Simulation summary

- amorphous In-Ga-Zn oxide (In:Ga:Zn = 3:2:1), In atom (neighbours O at 2.05, 2.16, 2.19, 2.21, 2.36 and 2.60 Å; nearest metal Zn at 3.18 Å; 4.51 Å from the defect) at an O vacancy with one H 3.1 Å away (charge 0; as H on metal; the missing O was bonded to 2 In and 2 Ga; the metals nearest to the vacant site are Zn at 2.2 Å, In at 2.2 Å, In at 2.3 Å, In at 2.5 Å and Ga at 3.6 Å): DFT-r2SCAN (remark: a learned potential made the glass; it may ionize in a larger cell; this form is never the stable one in HSE06) net s spin on the atom (in its PAW sphere) 0.011 electrons, net p spin on the atom (in its PAW sphere) 0.002 electrons, net d spin on the atom (in its PAW sphere) 0.000 electrons
- amorphous indium gallium oxide with an atomic In:Ga ratio of 1:2, O atom (bonded to 3 In; 3.22 Å from the defect) at an O vacancy holding two H (charge +2; as one H on metal and a hydroxyl; the missing O was bonded to 2 Ga; nearest metals Ga at 1.8 Å, Ga at 2.0 Å, Ga at 2.7 Å, In at 3.3 Å and In at 3.5 Å): HSE06 on r2SCAN geometries (remark: such values missed their lab check; a learned potential made the glass) quadrupole coupling C_Q of ¹⁷O 4.60 MHz
- cubic Y2O3 (Ia-3), F on O's site next to Hf on Y's site, charge -1, spin 1/2, on the Y site with 6 O at a mean 2.28 Å, about C1 symmetry, nucleus: O with 4 Y at 2.23 to 2.28 Å, 4.06 Å from the atom with the most spin: r2SCAN on HSE06 geometries (remark: in a test radical the isotropic part was over 25% off the all-electron value) isotropic ¹⁷O hyperfine coupling a -15.9 MHz, axial ¹⁷O hyperfine coupling b (A∥ = a + 2b) -3.67 MHz
- m-HfO$_{2}$(-111) chlorinated to 9.2 Cl per nm², ligand transfer Cl* + Htfac → tfac* + HCl (tfac = trifluoroacetylacetonate), which hands tfac to a top Hf atom (originally bonded to 4 O and 3 Cl), 1.31 nm² cell: r2SCAN+rVV10 (remark: this method missed its lab check on barriers; a higher saddle may lie on the way; a lower path may exist; includes the strain of a crowded layer) activation barrier (from the adsorbed state) 1.43 eV, transition-state energy (relative to the separated reactants) 0.88 eV, overall barrier (largest rise from any state to a later one, desorption included) 1.43 eV
- Zr-doped wurtzite ZnO with Zr on 4.17% of cation sites and charge-compensating vacancies on 4.17% of cation sites, stress-free, one quasi-random Zn44Zr2O48 cell, single domain: DFT (LDA) (remark: not checked against measurements) piezoelectric constant e33 1.20 C/m², piezoelectric constant e31 -0.64 C/m², piezoelectric constant e15 -0.50 C/m², piezoelectric constant e31,f of a clamped film -1.34 C/m²
- amorphous indium gallium oxide with an atomic In:Ga ratio of 3:1, O atom (bonded to 3 In and 1 Ga; 2.70 Å from the defect) at interstitial H (charge -1; as a hydroxyl; nearest metals In at 2.4 Å, In at 2.6 Å, In at 2.8 Å, In at 2.8 Å and In at 3.5 Å): HSE06 on r2SCAN geometries (remark: such values missed their lab check; a learned potential made the glass; it may ionize in a larger cell; metals trap two of the electrons, and in HSE06 such forms are almost never as stable as charge +1; includes a lasting rearrangement of the glass) quadrupole coupling C_Q of ¹⁷O 3.00 MHz
- reactant complex of the gas-phase ligand exchange Hf(N(CH3)2)4 + AlH(CH3)2 → HfH(N(CH3)2)3 + Al(N(CH3)2)(CH3)2, singlet: r2SCAN-D4//ωB97X-D3(BJ) (remark: not checked against measurements) enthalpy at 298 K relative to the separated reactants -119.7 kJ/mol
- bare W(110), reaction TiCl2* → TiCl* + Cl* (further dissociation; following TiCl4 → TiCl3* + Cl* and then TiCl3* → TiCl2* + Cl*; the grafted Ti is bonded to four W of the surface), 1.13 nm² cell: r2SCAN+rVV10 Ti-Cl distance at the transition state (a bond that the reaction breaks) 3.39 Å, lower bound on the transition state's imaginary frequency 82 cm-1
- tetragonal Ta$_{4}$N$_{5}$ (I4/m), V_N–B complex, the lowest of the inequivalent N sites: DFT-r2SCAN (remark: not checked against measurements) log10 of the vacancies per host atom needed to trap half of the B (100 °C) -50.7, log10 of the vacancies per host atom needed to trap half of the B (400 °C) -28.0, log10 of the vacancies per host atom needed to trap half of the B (800 °C) -17.6
- CH$_{2}$OH* on I-precovered Mo(110), 6.2 I nm⁻², 1.12 nm² cell: rev-vdW-DF2 net Bader charge on the adsorbate -0.46 e, work function change on adsorption -0.09 eV, highest harmonic wavenumber of the adsorbate 3455 cm-1
- Q³ α-cristobalite SiO$_{2}$(101) surface (4.9 SiOH nm⁻²), band of the torsion of OH bonded to Hf (one mode per cell) at the reacting site after the step Hf-O-H* + AlMe3 → Hf-O-AlMe2* + CH4 (earlier: HfCl4 binds at O-H and loses Cl as HCl, then H2O replaces the grafted group's Cl with OH, releasing HCl (three times)), 1.6 nm² cell: DFT-PBEsol (remark: not checked against measurements; the product may have lower forms; less sure, as it couples to atoms that were held) infrared intensity (per cell, field normal to the surface) 0.2 km/mol
- Nb (Im-3m), Y on Nb's site at the 1/2⟨111⟩ screw dislocation, Burgers vector 1/2⟨111⟩, line along ⟨111⟩, one defect per 8.5 Å of line: r2SCAN on PBEsol geometries (remark: this method missed its lab check in other metals) binding energy to the dislocation (positive if they attract) 0.37 eV
- tetragonal iridium oxide (P4$_{2}$/mnm), Ar interstitial migration: RPBE on rescaled r2SCAN geometries (remark: not checked against measurements; the small cell strains the saddle, raising its energy) migration barrier for diffusion along [001] (without zero-point energy) 0.19 eV, migration barrier for diffusion along [001] (with zero-point energy from r2SCAN) 0.17 eV
- fluorinated hexagonal wurtzite (P6_3mc) ZnO(10-10) with 11.9 F/nm², ligand transfer F* + B(OCH3)3 → OCH3* + BF(OCH3)2, which hands OCH3 to a top Zn atom (originally bonded to 4 F and 1 O), 1.34 nm² cell: HSE06-D3(BJ)//r2SCAN+rVV10 (remark: r2SCAN+rVV10 missed its lab check on barriers; a higher saddle may lie on the way; a lower path may exist; the saddle covers only part of the step; the surface is metastable, as it has a lower form) reverse barrier (from the adsorbed products) 0.05 eV
- amorphous Al2O3 on amorphous In3GaZn2O8, O atom (bonded to 1 Ga at 1.85 Å, 1 Zn at 1.89 Å and 1 In at 2.19 Å; 3.6 Å from the defect's centre; 1.7 Å into the amorphous In3GaZn2O8 from the interface) at an In vacancy with added H (charge -2; 2.3 Å into the amorphous In3GaZn2O8 from the interface) in a stack: PBEsol ΔSCF on HSE06 geometries (remark: atoms' shifts narrowly missed their lab check; one small model of the interface; includes a wider rearrangement of the stack; atoms move off their sites) core-level O 1s binding-energy shift (relative to the same atom without the defect) -0.11 eV, initial-state part of the O 1s shift (relative to the same atom without the defect) -0.03 eV, final-state (screening) part of the O 1s shift (relative to the same atom without the defect) -0.08 eV
- isolated Mg adatom on Rh(100): r2SCAN+rVV10 (remark: the program warned about an electronic state) distance to the nearest Rh atom (at the easiest hop's saddle) 2.50 Å, height above the clean surface's outermost atom (at the easiest hop's saddle) 2.06 Å, Bader charge (at the easiest hop's saddle) 1.23 e, magnitude of its Hirshfeld spin moment (at the easiest hop's saddle) 0.00 μB